Simulation summary

substitutional Cu on the Si site at the Si-terminated CoSi$_{2}$(111)/N-terminated WC-type TaN(0001) coincidence interface, lowest-energy site, one solute atom per 0.86 nm², 7:12 surface unit cell match, twist angle 10.9°, TaN strain -2.2% and -2.2% by r²SCAN (remark: an idealized interface, with no sites tried inside the TaN; a lower structure may exist; the clean interface may be only metastable) => d$_{min}$(Cu-Si) at the Cu solute 2.39 Å, d$_{min}$(Cu-Co) at the Cu solute 2.47 Å, d$_{min}$(Cu-N) at the Cu solute 2.96 Å, atoms-in-molecules (AIM) charge of the Cu solute atom -0.01 e, volume of the Voronoi polyhedron around the Cu solute 13.5 Å3